Simulation summary

Sc₅CoPd₂ (Pbam, #55) by r2SCAN meta-GGA → number of electrons in occupied 3d states per Sc atom 1.9, occupied Sc 3d band center relative to the Fermi level -1.74 eV, number of electrons in occupied 3d states per Co atom 7.9, occupied Co 3d band center relative to the Fermi level -2.04 eV, number of electrons in occupied 4d states per Pd atom 9.3, occupied Pd 4d band center relative to the Fermi level -3.71 eV